Simulation summary

formula; symmetry; system; theory; remark; result
Ti6Ga2C; Fm-3m; -; PET-OMat-S (machine-learned potential); -; bulk modulus 127 GPa
SrCa7; Fm-3m; La substituting for Sr, 1 in 4; HSE06; doubtful: it includes the strain energy of another functional's geometry; substitution energy 0.2 eV